First-principles data

Formula, Symmetry, System, Theory, Position of the first maximum in the first derivative of the full-core-hole B K-edge XAS spectrum [eV], Energy of the first absorption maximum at the boron K edge in the full-core-hole (FCH) approximation [eV], Absorption cross-section at the first B K-edge peak with a full core hole [Mb], Position of the most intense feature in the boron K-edge spectrum calculated with a full 1s hole [eV]
Be3SiB2, P31, "element: B, hole: whole", "r2SCAN, with a whole hole", 189.9, 195.9, 2.979, 195.9